Compound & Case & Functional & Remark & Reactive adsorption energy from the gas (negative if exothermic) [eV] \\
\hline
ClF3 adsorbed on Ge(100)-(2×1) with one OH and one H per dimer, all OH on the same side of the row & coverage 0.78 per nm², reacted: split into FCl (unbound) and 2 × F (on Ge), 2 Cl-F bonds opened & ωB97M-V//r2SCAN+rVV10 & not checked against measurements; other products may be lower & -5.62 \\
dicobalt hexacarbonyl tert-butylacetylene adsorbed on bare Ti(0001) & coverage 0.84 per nm², reacted: 1 of its Co on 3 Ti, 1 of its O on 1 Ti, 5 of its C on 3 Ti, 4 of its O on 3 Ti, 1 of its Co on 2 Ti, rearranged, and in the adsorbate 1 Co-Co bond opened and 1 C-C and 1 Co-C bonds formed & vdW-DF2 & the same calculation in r2SCAN+rVV10 missed its lab check; other products may be lower & -11.18 \\
InMe3 adsorbed on bare β-Si3N4(10-10) & coverage 0.76 per nm², reacted: split into InCH3 (on N) and 2 × CH3 (on Si), 2 In-C bonds opened & rev-vdW-DF2//r2SCAN+rVV10 & not checked against measurements & -6.90 \\
TMIn adsorbed on the clean Nb(110) surface & coverage 0.81 per nm², reacted: split into InCH3 (on Nb) and 2 × CH3 (on Nb), 2 In-C bonds opened & rev-vdW-DF2 & the same calculation in r2SCAN+rVV10 missed its lab check; other products may be lower & -4.01 \\
hexafluoroacetylacetone (enol) adsorbed on GaN(0001), with OH on three in four of the top Ga atoms and H2O on the rest & coverage 0.95 per nm², reacted: split into C5HO2F6 (unbound) and H (on O), 1 O-H bond opened & RPBE-D3//r2SCAN+rVV10 & not checked against measurements; the slab has an unscreened polarization field; the surface is metastable, as it has a lower form; other products may be lower & -0.71 \\
Si2Cl6 adsorbed on bare Al(111) & coverage 0.91 per nm², reacted: split into Si2Cl5 (on Al) and Cl (on Al), 1 Si-Cl bond opened & vdW-DF2 & the same calculation in r2SCAN+rVV10 missed its lab check; the product may have another structure in this method; other products may be lower & -1.43 \\
Zr(NEtMe)4 adsorbed on hydroxylated bixbyite In2O3(111), with 3.4 bridging OH per nm² & coverage 0.56 per nm², reacted: ZrC12H33N4 (with H from the surface, on O) & rev-vdW-DF2//r2SCAN+rVV10 & not checked against measurements; other products may be lower & -1.81 \\
O3 adsorbed on α-cristobalite SiO2(101) with 4.9 NH2 per nm² & coverage 0.61 per nm², reacted: split into NOH2 (with NH2 from the surface, unbound) and O2 (on Si), 1 O-O bond opened & ωB97M-V//r2SCAN+rVV10 & not checked against measurements; the surface is metastable, as it has a lower form; other products may be lower & -1.17 \\